Simulation summary

compound; case; functional; remark; result
the reaction chd* → cyclo[CH2CHCHCHCHCH]* + H* on Ir(111) precovered with 1.9 (EtCp) per nm²; 1.61 nm² cell, chd: 1,3-cyclohexadiene; harmonic transition-state theory on rev-vdW-DF2; "this method missed its lab check on clean surfaces' barriers; may be too fast, as any rise to the separated fragments isn't counted"; "log10 of the forward rate constant in s⁻¹ (200 °C) 8.8; log10 of the forward rate constant in s⁻¹ (300 °C) 9.5; log10 of the forward rate constant in s⁻¹ (400 °C) 10.0"
reaction Rh(CH2CHCHCH2)(Cp)* + O* → Rh(CH2CHCCH2)(Cp)* + OH* on Rh(111); -; harmonic transition-state theory on r2SCAN+rVV10//rev-vdW-DF2; "the same calculation in rev-vdW-DF2 missed its lab check on barriers; an adsorbate's ring lies on the surface, and has nearly left its metal; the slab's lower magnetic state isn't used"; "log10 of the forward rate constant in s⁻¹ (200 °C, per site at unit coverages) -4.0; log10 of the forward rate constant in s⁻¹ (300 °C, per site at unit coverages) -1.2; log10 of the forward rate constant in s⁻¹ (400 °C, per site at unit coverages) 0.9"
the reaction CH3CH(CH3)OH* → CH3CH(CH3)O* + H* on Ru(0001) precovered with 1.9 chd per nm²; 1.59 nm² cell, chd: 1,3-cyclohexadiene; harmonic transition-state theory on optB88-vdW//rev-vdW-DF2; "the same calculation in rev-vdW-DF2 missed its lab check on clean surfaces' barriers; may be too fast, as any rise to the separated fragments isn't counted"; "log10 of the forward rate constant in s⁻¹ (200 °C) 8.6; log10 of the forward rate constant in s⁻¹ (300 °C) 9.3; log10 of the forward rate constant in s⁻¹ (400 °C) 9.8"
decomposition of surface-bound CH₃CH₂I to surface-bound CH₃CHI and H on Mo(110) with 1.7 coadsorbed C₆H₆ per nm²; 1.75 nm² cell; harmonic transition-state theory on RPBE//rev-vdW-DF2; "only an estimate, as no saddle converged; may be too fast, as any rise to the separated fragments isn't counted; a reactant or product has no intact minimum; further bonds break past the saddle"; "log10 of the forward rate constant in s⁻¹ (200 °C) 5.1; log10 of the forward rate constant in s⁻¹ (300 °C) 6.2; log10 of the forward rate constant in s⁻¹ (400 °C) 7.0"
surface decomposition of AlH₂* to AlH* + H* on the Al termination of NiAl(100); -; harmonic transition-state theory on RPBE//rev-vdW-DF2; -; "log10 of the forward rate constant in s⁻¹ (200 °C) 8.6; log10 of the forward rate constant in s⁻¹ (300 °C) 9.3; log10 of the forward rate constant in s⁻¹ (400 °C) 9.8; log10 of the backward rate constant in s⁻¹ (300 °C, per site at unit coverages) 6.1"
the reaction SiBr2CH3* → SiBrCH3* + Br* on Mo/Si-terminated tetragonal MoSi2(110); -; harmonic transition-state theory on RPBE//rev-vdW-DF2; no saddle, and the path may rise further; "log10 of the forward rate constant in s⁻¹ (200 °C) 11.6; log10 of the forward rate constant in s⁻¹ (300 °C) 11.8; log10 of the forward rate constant in s⁻¹ (400 °C) 12.0; log10 of the backward rate constant in s⁻¹ (300 °C, per site at unit coverages) 11.7"
CH₃CHC* → CH₂CHC* + H* step on the (101) face of Al/Cu-terminated θ-CuAl₂; -; harmonic transition-state theory on rev-vdW-DF2; this method missed its lab check on barriers; "log10 of the forward rate constant in s⁻¹ (200 °C) -0.5; log10 of the forward rate constant in s⁻¹ (300 °C) 1.8; log10 of the forward rate constant in s⁻¹ (400 °C) 3.4; log10 of the backward rate constant in s⁻¹ (300 °C, per site at unit coverages) 3.9"